Calculated properties

MACE-MPA-0 (machine-learned potential) predicts that tetragonal Ti2V2Ir (No. 139) has a shear modulus (Hill average) of 66.25 GPa, a Young's modulus (Hill average) of 177.3 GPa, an elastic constant C11 of 255.1 GPa, an elastic constant C12 of 111.9 GPa, an elastic constant C13 of 141.9 GPa and an elastic constant C33 of 387.4 GPa.
SCAN+rVV10 predicts that monoclinic Hf2TiSSe5 (No. 8) (P = 3 GPa) has a volume of 22 Å³/atom.
MN15 predicts that InGaPAs (Pmm2) has a calculated band gap of 2.4 eV.
r²SCAN gives SrBi2S6 (P-31m) (+2% uniaxial strain along [1-100], other dimensions held) a lowest optical phonon at the zone centre (negative if imaginary) of 32.44 cm⁻¹.